DFT results

Compound & Symmetry & Functional & Shear modulus [GPa] & Young's modulus [GPa] & Poisson ratio & Density [g/cm³] & Hydrostatic bulk modulus [GPa] & Universal anisotropy index \\
\hline
triclinic C12H10Br2N2Zn & #2 & r2SCAN+rVV10 & 4.6 & 12.3 & 0.33 & 2.14 & 11.5 & 2.9 \\